Q: What does PBE+D3(BJ) give for an indium substitutional on lead (InPb) in 4H-lead iodide (1/8 substitution)?
A: The substitution energy E_sub is 0.85 eV.

Q: What does HSE06 give for trigonal BaSr2O3 (P-3m1)?
A: The computed largest energy gap near the Fermi level is 4.135 eV and the computed energy separation between the highest filled and lowest empty states is 4.135 eV.

Task: estimate the LDA result for Ga substituting for Al (14-fold site) in ZrMn4Al8 (I4/mmm) (6.25% Ga).
Answer: density of states within about 0.4 eV of the Fermi energy 0.688 states/eV per atom

Task: estimate the GGA-PBEsol result for tetragonal LaRhSi3 (I4mm) (remark: doubtful: it includes the strain energy of another functional's geometry).
Answer: formation energy -0.89 eV per atom